{"compound": "low-density a-InGaZnO4 model with ρ = 5.24 g·cm⁻³", "system": "In atom (bonded to 6 O; to 5 O without the defect; 2.72 Å from the defect) at interstitial H (charge +1; as a hydroxyl; nearest metals Zn at 2.4 Å, Zn at 2.4 Å, In at 2.7 Å, In at 2.7 Å and In at 2.7 Å)", "method": "HSE06 on r²SCAN geometries", "remark": "such values missed their lab check, which had only other elements; a learned potential made the glass", "QCC C_Q for In-115 [MHz]": 202}